First-principles data

| formula | symmetry | method | heat of formation [eV per atom] | experiment |
|---|---|---|---|---|
| Cs24Cr7WO28 | P1 | HSE06 hybrid DFT | -1.70 | - |
| CaGdO2 | R-3m | r2SCAN meta-GGA | -3.05 | - |
| KHo2CuSe4 | Cmcm | r2SCAN meta-GGA | -1.76 | - |
| Ca8ZnFe6SnSi16O48 | C2 | r²SCAN+U | -2.90 | - |
| TlAlS | P31m | r²SCAN+rVV10 | -0.45 | - |
| ScInTe3 | R3m | rev-vdW-DF2 | -0.74 | - |
| ErFe2Si2 | I4/mmm | r2SCAN meta-GGA | -0.59 | - |
| PuAl4 | Imma | r2SCAN meta-GGA | -0.32 | formation enthalpy = -181 kJ/mol |
| Mn5SiB2 | I4/mcm | r2SCAN meta-GGA | -0.35 | - |
| ScNbNi2Sn2 | I-42d | r²SCAN+rVV10 | -0.61 | - |
| Ti3SnO8 | P-421m | r2SCAN meta-GGA | -2.93 | - |
| SrCaYBiO6 | P-1 | HSEsol | -2.56 | - |